DFT results

1. cubic Y2O3 [Ia-3], Al on Y's site next to interstitial O, charge 0, on the Y site with 6 O at 2.25 to 2.33 Å, atom: Y with 7 O at 2.23 to 2.46 Å, 2.5 Å from the defect: PBEsol ΔSCF on r2SCAN geometries (remark: such values missed their lab check, which had only other elements) ΔEB(Y 3d) relative to the same site in the perfect lattice -0.08 eV, Y 3d XPS chemical shift vs. the mean of all yttrium sites in the defect-free crystal -0.11 eV
2. anatase (TiO2), germanium substitutional on titanium (Ge_Ti), total magnetization (μB): 1 for q = +1, 0 for q = 0: HISS ΔQ (+1/0) 2.53 amu^½ Å, largest shift in atomic position between the relaxed +1 and 0 charge states 0.21 angstrom
3. initially bare TiN(100), then modified (N replaced by 3 Cl: 2.8 per nm²), recoil ejection of N from the surface, kick along the outward normal to the N atom, which has 4 N-Ti bonds to the surface and lies 2.65 Å below the highest atom, 0.71 nm² cell at 0 K, one trajectory after a recoil of 11.79 eV: r2SCAN molecular dynamics peak restoring force on N 6.28 eV/Å, upward displacement of the N atom at maximum force 1.16 angstrom, exit angle relative to the surface normal as the nitrogen breaks free 14 degrees, lateral kinetic energy of the N atom as it clears the surface 0.06 eV, kinetic energy of the substrate when N clears the surface 1.20 eV, maximum atomic displacement in the slab as the N atom clears the surface 0.61 angstrom
4. wurtzite GaN [P63mc], Ca on Ga's site next to Mg on Ga's site, charge -1, spin 1/2, about Cs symmetry: DD-PBE0 on HSE06 geometries integrated spin density summed over all Ca sites 0.05 electrons, integrated spin density summed over all Ga sites -0.01 electrons, integrated spin density summed over all Mg sites 0.00 electrons, integrated spin density summed over all N sites 0.96 electrons
5. bixbyite In2O3 [Ia-3], vanadium substitutional on indium, charge 0, spin 1, on the In site with 6 O at a mean 2.19 Å, about C2 symmetry, nucleus: V with 6 O at 2.02 to 2.15 Å, part of the defect and with the most spin: HSE06 spin density integrated over the atom's Voronoi cell 1.893 electrons, s-orbital spin population in the atom's PAW sphere 0.012 electrons, p-orbital spin population in the atom's PAW sphere 0.014 electrons, d-projected spin magnetization within the atom's PAW sphere 1.840 electrons
6. Zn4SeS3 [P-43m], germanium substitutional on selenium (Ge_Se), alloy with an ordered atomic arrangement: HSE06 (remark: this charge state isn't settled) nearest-neighbor Ge-S distance (charge state +4) 2.36 angstrom, Δr(Ge) from the lattice site, q = +4 1.86 angstrom, nearest-neighbor Ge-Zn distance (charge state +1) 2.60 angstrom, Δr(Ge) from the lattice site, q = +1 0.00 angstrom, nearest-neighbor Ge-Zn distance (charge state 0) 2.43 angstrom, Δr(Ge) from the lattice site, q = 0 0.03 angstrom
7. amorphous oxide of In and Ga in the atomic ratio 1:5, O atom (bonded to 2 Ga; to 1 In and 2 Ga without the defect; 2.03 Å from the defect) at an O vacancy (charge +2; the missing O was bonded to 1 In and 2 Ga; nearest metals Ga at 2.1 Å, Ga at 2.3 Å, In at 2.4 Å, Ga at 3.1 Å and Ga at 3.2 Å): r2SCAN (remark: not checked against measurements; a learned potential made the glass; includes a lasting rearrangement of the glass; without the cell's charged background, about 0.2 eV higher per unit of positive charge; with the core hole its sign may differ) initial-state O 1s core-level binding energy shift relative to the O average in the defect-free film -1.01 eV, ΔEB(O 1s, initial state) with respect to the same site in the defect-free cell -0.63 eV
8. amorphous oxide of In and Ga in the atomic ratio 3:1, O atom (neighbours In at 2.10 Å (which has 5 O), In at 2.13 Å (6 O), In at 2.14 Å (5 O); 2.3 Å from the defect) at interstitial H (charge -1; as H on metal; nearest metals Ga at 1.6 Å, In at 2.3 Å, In at 3.0 Å, Ga at 3.4 Å and In at 3.5 Å): r2SCAN ΔSCF (remark: not checked against measurements; a learned potential made the glass; usually not the lowest form at this charge; includes a lasting rearrangement of the glass; without the cell's charged background, about 0.2 eV higher per unit of positive charge) O 1s core-level binding energy shift relative to the O average in the defect-free film -1.00 eV
9. an N vacancy with added F near the interface of Al2O3 on GaN(0001), 6.2 Å into the GaN from interface 2, the N face, (000-1), of GaN against Al2O3: HISS (remark: one site in one model; a metastable level in HSE06; the same calculation in HSE06 missed its lab check) ε(+2/+1) − E_VBM, GaN 3.32 eV, ε(+1/0) − E_VBM, GaN 2.84 eV
10. reaction 10 Ti(CH3)Cl3(g) + 2 SiHCl3(g) + 4 H2(g) → TiSi2(s) + 9 TiCl4(g) + 10 CH4(g): ωB97M(2) with measured sublimation enthalpies and rev-vdW-DF2's formation energy of the solid (remark: the same calculation in ωB97M-V missed its lab check) ΔrH(298 K) -10.30 eV
11. θ-Al2O3 [C2/m], silicon-silicon pair (Si_Al–Si_Al), charge -1, spin 1/2, on the Al site with 4 O at a mean 1.77 Å and the Al site with 6 O at a mean 1.93 Å, about Cs symmetry, nucleus: O with 3 Al at 1.77 to 1.82 Å, 3.25 Å from the atom with the most spin: HSE06 (remark: this charge is never the stable one) smallest-magnitude principal value of the ¹⁷O hyperfine tensor -60.0 MHz, ¹⁷O A-tensor eigenvalue of intermediate magnitude -60.5 MHz, oxygen-17 hyperfine interaction tensor eigenvalue farthest from zero -83.3 MHz, core spin-polarisation contribution to A_iso(¹⁷O) 4.87 MHz
12. bare Cu(111), Si atom (in C3H9Si; bonded to 3 C, and to 3 Cu of the surface) of the adsorbed product of the step SiHMe3 → SiMe3* + H*, coverage 1.14 per nm²: PBEsol ΔSCF on r2SCAN+rVV10 geometries (remark: its lab check passed, but had no case like this; the product may have lower forms) binding energy of the Si 2p3/2 photoemission line (zero at the Fermi level, calibrated using one measured line) 99.60 eV